Computed values

formula, system, theory, remark, infrared band strength per cell for out-of-plane polarisation [km/mol]
"H-saturated Si(100)-2×1 (two H per dimer, one on each Si)", "band of the symmetric C-H stretch of CH3 bonded to C (3 modes per cell) at the reacting site after the step Si-H* + Hf(NEtMe)4 → Si-Hf(NEtMe)3* + HNEtMe, 1.2 nm² cell", rev-vdW-DF2, not checked against measurements; the product may have lower forms, 23
α-cristobalite SiO2(101) with 4.9 single silanols per nm², "band of the Si-O stretch of O bonded to Hf and Si (mixed with the Hf-O stretch of O bonded to Hf and Si; motion of the slab's own bonds; one mode per cell) at the reacting site after the step O-H* + HfCp(NMe2)3 → O-Hf(C5H5)(NMe2)2* + HNMe2, 1.6 nm² cell", r2SCAN+rVV10, not checked against measurements; the product may have lower forms, 380
(-111) facet of monoclinic HfO2 hydroxylated to 2.3 terminal and 2.3 bridging OH sites per nm², "band of the Hf-O stretch of OH bonded to Hf (mixed with the motion of the slab's own bonds; torsion of OH bonded to Hf; one mode per cell) at the reacting site before the step O-H* + HfCl4 → O-HfCl3* + HCl, 1.3 nm² cell", rev-vdW-DF2, "not checked against measurements; less sure, as it couples to atoms that were held", 14
β-Si3N4(0001) with 6.0 Cl and 6.0 NH per nm², "band of the antisymmetric Si-N stretch of NH bonded to two Si (mixed with the bend of NH bonded to two Si; motion of the slab's own bonds; 9 modes per cell), 1.5 nm² cell", PBEsol, not checked against measurements, 8.6
hydroxylated α-Al2O3(0001) (15.3 bridging OH/nm²), "band of the rock of CH3 bonded to Si (mixed with the bend of OH bonded to two Al; the higher in wavenumber of 2 such; 4 modes per cell) at the reacting site after the step O-H* + SiMe2(NMe2)2 → O-SiMe2(NMe2)* + HNMe2, 1.4 nm² cell", rev-vdW-DF2, not checked against measurements; the product may have lower forms, 12